Computed values

compound; space group; theory; result; measured
NdAlTeO6; P312, #149; PBEsol; density 5.79 g/cm³; -
Ba2Ru2HgAs2; P2_1/m, #11; r2SCAN+rVV10; "density 7.52 g/cm³; energy above competing phases 78 meV/atom; cohesive energy 4.26 eV/atom; states at Fermi level 0.53 per eV per atom"; -
HgInAsSe; P-4m2, #115; PBE; "density 6.40 g/cm³; cohesive energy 2.22 eV/atom; states at Fermi level 0.12 per eV per atom"; -
C15 LaRh2; Fd-3m, #227; PBE; "density 10.04 g/cm³; energy above competing phases -100 meV/atom; cohesive energy 5.91 eV/atom; states at Fermi level 0.45 per eV per atom"; -
Lu2ScNi2; R-3, #148; r2SCAN; "density 8.66 g/cm³; energy above competing phases 10 meV/atom; cohesive energy 4.76 eV/atom; states at Fermi level 0.94 per eV per atom"; -
YBeGe; P63/mmc; r2SCAN+rVV10; "density 5.29 g/cm³; energy above competing phases -68 meV/atom; cohesive energy 4.87 eV/atom; states at Fermi level 0.39 per eV per atom"; -
AgInP2O7 (silver indium pyrophosphate); P2_1/c, #14; r2SCAN; "density 4.62 g/cm³; energy above competing phases -30 meV/atom; cohesive energy 4.94 eV/atom"; density 4.67 g/cm³ (monoclinic, single crystal, calculated from X-ray cell)
In3Te4; R-3m, #166; r2SCAN+rVV10; "density 6.55 g/cm³; energy above competing phases 23 meV/atom; cohesive energy 2.97 eV/atom; states at Fermi level 0.18 per eV per atom"; -